Calculated properties

crystal & system & theory & remark & result \\
\hline
HfO2(001) (monoclinic, aminated, 3.8 bridging NH2 + 3.8 bridging OH per nm²) & surface Hf atom (bonded to 6 O and N, and to F of the adsorbate; 1.4 Å below the adsorbate-free surface's top heavy atom) beside reacted XeF2 (split into Xe (with no bond to the surface) and 2 × F (on Hf)), areal coverage of 0.95 per square nanometer & HSE06 ΔSCF on r2SCAN+rVV10 geometries & its lab check passed, but had no case like this; the surface is metastable, as it has a lower form; other products may be lower; less sure for a transition metal in a compound & core-level Hf 4f7/2 binding-energy shift (relative to the substrate's own line) 0.22 eV \\
bare InP(110) & Hf atom (bonded to 4 N, and to P of the surface) of intact adsorbed Hf(NMe2)4, coverage 0.68 per nm² & r2SCAN ΔSCF on r2SCAN+rVV10 geometries & not checked against measurements; less sure for a transition metal in a compound & core-level Hf 4f7/2 binding-energy shift (relative to Hf bonded to 4 N in gaseous Hf(NMe2)4) 0.59 eV; initial-state part of the Hf 4f7/2 shift (relative to Hf bonded to 4 N in gaseous Hf(NMe2)4) 2.01 eV; final-state (screening) part of the Hf 4f7/2 shift (relative to Hf bonded to 4 N in gaseous Hf(NMe2)4) -1.42 eV \\
clean GaAs(110) & Hf atom (bonded to 3 N and 5 C) of intact adsorbed HfCp(NMe2)3, areal coverage of 0.74 per square nanometer & r2SCAN ΔSCF on r2SCAN+rVV10 geometries & not checked against measurements; less sure for a transition metal in a compound & core-level Hf 4f7/2 binding-energy shift (relative to Hf bonded to 3 N and 5 C in gaseous HfCp(NMe2)3) 0.63 eV; initial-state part of the Hf 4f7/2 shift (relative to Hf bonded to 3 N and 5 C in gaseous HfCp(NMe2)3) 1.86 eV; final-state (screening) part of the Hf 4f7/2 shift (relative to Hf bonded to 3 N and 5 C in gaseous HfCp(NMe2)3) -1.23 eV \\